First-principles data

compound, symmetry, system, functional, remark, result
ZrPdGe, Cmc2₁, -, r2SCAN meta-GGA, -, lattice constant a 4.290 Å; lattice constant b 7.427 Å; lattice constant c 6.689 Å; density 8.424 g/cm³; mean distance to the nearest neighbour 2.625 Å; mean distance from Zr to its 14 nearest neighbours 3.052 Å
PtNiZn₃ (001), C2/c, 8.6 Å film, r²SCAN+rVV10, -, density of states within about 0.2 eV of the Fermi level 0.377 states/eV per atom
BaMnAlIn2, P4/mmm, -, HSE06 hybrid DFT, -, theoretical band gap 0.00 eV
Ag₂Au₂AsF (010), Fdd2, 10.7 Å film, GAM, doubtful: it includes the strain energy of another functional's geometry, surface energy 0.13 J/m2